Computed values

Compound, Case, Functional, Remark, Harmonic frequency [1/cm]
α-cristobalite SiO2(101) with 4.9 single silanols per nm², "band of the bend of OH bonded to Hf and Si (one mode per cell) at the reacting site after the step O-HfBr3* + H → O-HfBr2* + HBr (earlier: HfBr4 binds at O-H and loses Br as HBr), 1.6 nm² cell", PBEsol, such values missed their lab check in r2SCAN+rVV10; the product may have lower forms, 1097